Q: What does LAK ΔSCF on r2SCAN geometries give for a Ga atom (neighbours O at 1.81, 1.84 and 1.85 Å; H at 1.69 Å; nearest metal Zn at 2.87 Å; 1.69 Å from the defect) at an O vacancy with one H 3.4 Å away (charge -1; as H on metal; the missing O was bonded to 1 Ga and 3 Zn; the metals nearest to the vacant site are Zn at 1.5 Å, Ga at 1.6 Å, Zn at 2.8 Å, Zn at 3.3 Å and Zn at 3.4 Å) in amorphous In-Ga-Zn oxide (In:Ga:Zn = 1:1:2) (remark: not checked against measurements; a learned potential made the glass; metals trap two of the electrons, and in HSE06 such forms are almost never as stable as charge +1; without the cell's charged background, about 0.2 eV higher per unit of positive charge)?
A: The Ga 2p BE shift vs. mean Ga BE of the defect-free film is 0.39 eV.

Task: estimate the LAK ΔSCF on r2SCAN geometries result for a Ga atom (neighbours O at 1.81, 1.85 and 1.93 Å; H at 1.57 Å; nearest metal Ga at 3.08 Å; 1.57 Å from the defect) at an O vacancy holding one H (charge -1; as H on metal; the missing O was bonded to 2 Ga and 1 Zn; nearest metals Zn at 1.6 Å, Ga at 1.7 Å, Ga at 1.9 Å, Ga at 3.2 Å and Ga at 3.2 Å) in a-InGaZnO (In:Ga:Zn = 1:4:1) (remark: not checked against measurements; a learned potential made the glass; metals trap two of the electrons, and in HSE06 such forms are almost never as stable as charge +1; without the cell's charged background, about 0.2 eV higher per unit of positive charge).
Answer: Ga 2p BE shift vs. mean Ga BE of the defect-free film -0.41 eV

Task: estimate the r2SCAN ΔSCF result for a Ga atom (with a share of the trapped electrons; neighbours O at 1.87, 1.89 and 1.91 Å; nearest metal Ga at 2.42 Å; 1.74 Å from the defect) at an O vacancy holding one H (charge -1; as H on metal; the missing O was bonded to 3 Ga; nearest metals Ga at 1.5 Å, Ga at 1.7 Å, Ga at 2.1 Å, Zn at 3.6 Å and Ga at 3.6 Å) in amorphous Ga-Zn oxide (Ga:Zn = 2:1) (remark: not checked against measurements; a learned potential made the glass; metals trap two of the electrons; without the cell's charged background, about 0.2 eV higher per unit of positive charge).
Answer: Ga 2p BE shift vs. mean Ga BE of the defect-free film -0.77 eV

Q: What does r2SCAN ΔSCF give for a Ga atom (with a share of the trapped electrons; neighbours O at 1.88, 1.89 and 1.90 Å; nearest metal Ga at 2.51 Å; 2.52 Å from the defect) at interstitial H (charge -1; as a hydroxyl; nearest metals Zn at 2.5 Å, Ga at 2.5 Å, Ga at 2.5 Å, Ga at 2.6 Å and Ga at 2.8 Å) in amorphous Ga-Zn-O with Ga:Zn = 5:1 (remark: not checked against measurements; a learned potential made the glass; metals trap two of the electrons; includes a lasting rearrangement of the glass; without the cell's charged background, about 0.2 eV higher per unit of positive charge)?
A: The Ga 2p BE shift vs. mean Ga BE of the defect-free film is -0.53 eV.